{"formula": "Na2AsPS4", "sg": "P1", "case": "+2% uniaxial strain along [001], other dimensions held", "xc": "HSE06", "calculated band gap [eV]": 2.41}
{"formula": "VPdSi", "sg": "P6_3mc", "case": "on the lattice of VCoSi", "xc": "HSE06", "calculated band gap [eV]": 0.00}